DFT results

Q: What does PBEsol give for LaPtSb (I4₁md, No. 109)?
A: The volume is 25.1 Å³/atom.

Q: What does PET-MAD-S 1.6 (machine-learned potential) give for InGaBAs₃ (Imm2, No. 44)?
A: The volume is 21.1 Å³/atom.